Simulation summary

r2SCAN+rVV10 run on C14H15NO (P-1, no. 2) finished: main component V_zz of the EFG tensor at O = 14.7 ×10²¹ V/m², quadrupole asymmetry parameter for oxygen = 0.81, size of the O NMR quadrupolar coupling C_Q = 9.11 MHz, frequency of the uppermost O NQR line = 2.49 MHz, main component V_zz of the EFG tensor at N = -8.36 ×10²¹ V/m², quadrupole asymmetry parameter for nitrogen = 0.28
r²SCAN run on Ag5AsO6 (C2/m, no. 12) finished: main component V_zz of the EFG tensor at As = -2.94 ×10²¹ V/m², quadrupole asymmetry parameter for arsenic = 0.20, size of the As NMR quadrupolar coupling C_Q = 22.1 MHz, frequency of the uppermost As NQR line = 11.1 MHz
r2SCAN+rVV10 run on RbSr2SbCl8 (P2/m) finished: main component V_zz of the EFG tensor at Rb = 4.24 ×10²¹ V/m², quadrupole asymmetry parameter for rubidium = 0.61, size of the Rb NMR quadrupolar coupling C_Q = 13.7 MHz, frequency of the uppermost Rb NQR line = 7.26 MHz, main component V_zz of the EFG tensor at Sr = 4.55 ×10²¹ V/m², quadrupole asymmetry parameter for strontium = 0.45
r²SCAN run on LaGdIn6 (P4/mmm, no. 123) finished: main component V_zz of the EFG tensor at La = 1.75 ×10²¹ V/m², quadrupole asymmetry parameter for lanthanum = 0.10, size of the La NMR quadrupolar coupling C_Q = 8.74 MHz, frequency of the uppermost La NQR line = 1.87 MHz, main component V_zz of the EFG tensor at Gd = -2.33 ×10²¹ V/m², quadrupole asymmetry parameter for gadolinium = 0.10
r²SCAN run on Dy2GeO5 (C2/c, no. 15) finished: main component V_zz of the EFG tensor at Ge = 4.22 ×10²¹ V/m², quadrupole asymmetry parameter for germanium = 0.97, size of the Ge NMR quadrupolar coupling C_Q = 20.0 MHz, frequency of the uppermost Ge NQR line = 3.07 MHz
r2SCAN+rVV10 run on ordered Rb0.5K0.5AuTe (P-3m1, no. 164) finished: main component V_zz of the EFG tensor at Rb = -1.81 ×10²¹ V/m², quadrupole asymmetry parameter for rubidium = 0.00, size of the Rb NMR quadrupolar coupling C_Q = 5.84 MHz, frequency of the uppermost Rb NQR line = 2.92 MHz, main component V_zz of the EFG tensor at K = -0.30 ×10²¹ V/m², quadrupole asymmetry parameter for potassium = 0.00
r2SCAN+U+rVV10 run on ScCrO2Cl2 (Pmm2, no. 25) finished: main component V_zz of the EFG tensor at Sc = -2.36 ×10²¹ V/m², quadrupole asymmetry parameter for scandium = 0.32, size of the Sc NMR quadrupolar coupling C_Q = 12.6 MHz, frequency of the uppermost Sc NQR line = 2.67 MHz, main component V_zz of the EFG tensor at Cr = -2.36 ×10²¹ V/m², quadrupole asymmetry parameter for chromium = 0.43
r2SCAN+U run on double perovskite Ca2CrReO6 finished: main component V_zz of the EFG tensor at Ca = -1.98 ×10²¹ V/m², quadrupole asymmetry parameter for calcium = 0.79, size of the Ca NMR quadrupolar coupling C_Q = 1.95 MHz, frequency of the uppermost Ca NQR line = 0.390 MHz, main component V_zz of the EFG tensor at Cr = -1.45 ×10²¹ V/m², quadrupole asymmetry parameter for chromium = 0.99